DFT results

With r²SCAN, we obtain for γ-CuTi-type TiAg (101) (10.8 Å thin film) a WF of 4.10 eV.

Calculations on CaZnPtGe₂ (100) [I4̄m2] (6.2 Å thin film) with HSE yield a WF of 3.99 eV.

With r2SCAN+D3(BJ)-ATM, we obtain for CaZnSn (110) [F4̄3m] (9.3 Å thin film) a WF of 3.64 eV.

With r²SCAN, we obtain for ordered In₀.₆Ga₀.₄Te₀.₆Se₀.₄ (100) [I4/mmm] (4.2 Å thin film) a WF of 4.74 eV.

With GGA-PBEsol, we obtain for Ti₅NiGa₄ (110) [P4/mmm] (7.8 Å thin film) a WF of 4.09 eV.

With LDA, we obtain for TiCoP (010) [Pnma] (5.3 Å thin film) a WF of 4.46 eV.

With LDA, we obtain for ordered Hf₀.₈Ti₀.₂Zn (101) [P4/mmm] (9.5 Å thin film) a WF of 3.63 eV.

Calculations on AuIn (101̄0) [P6₃/mmc] (14.9 Å thin film) with r²SCAN yield a WF of 3.97 eV.

Calculations on MnFeSi₂ (100) [P2₁] (8.9 Å thin film) with r²SCAN (remark: doubtful) yield a WF of 4.30 eV.

With r2SCAN+D3(BJ), we obtain for the (10-11) surface of Y4SeS2 [R-3m] (6.6 Å film) a WF of 3.42 eV.

With LDA, we obtain for InGa₂B₂Sb₅ (112̄0) [R3m] (6.1 Å thin film) a WF of 4.20 eV.

Calculations on a (001)-oriented film of CaNiIn₂ (about 8 Å thick, with aluminum in place of the outermost indium) with AM05 yield a WF of 3.69 eV.

With HSE, we obtain for the (001) surface of TiTaGe [I4/mmm] (14.1 Å film) a WF of 3.62 eV.

With HISS, we obtain for the (100) surface of NiCu3 [I4/mmm] (3.6 Å film) a WF of 4.72 eV.

With WC, we obtain for La₄RhPd (101) [P4/mcc] (7.1 Å thin film) a WF of 2.06 eV.

With HISS+SOC, we obtain for a (10-10) film of Ta2NbP3 (about 10 Å thick ({11-20} on the underlying hexagonal axes), with Ti for the outermost Ta) a WF of 4.01 eV.